When Sn2Ti5P2 [Cmce] is calculated with DFT (r2SCAN), the ε2^inter(3 eV) is 14 and the ε2^inter(5 eV) is 12. When CaLa2BiN [P4/mmm] is calculated with r2SCAN+rVV10, the ε2^inter(3 eV) is 8.4 and the ε2^inter(5 eV) is 8.6. We ran DFT (r2SCAN) on Ag5Zr [C2/m] and found that its ε2^inter(3 eV) is 9.3 and its ε2^inter(5 eV) is 5.4. We ran DFT (r2SCAN) on SnGaAu4 [C2/m] and found that its ε2^inter(0.5 eV) is 92, its ε2^inter(0.75 eV) is 57, its ε2^inter(1 eV) is 32, its ε2^inter(1.25 eV) is 28, its ε2^inter(1.5 eV) is 27 and its ε2^inter(2 eV) is 17.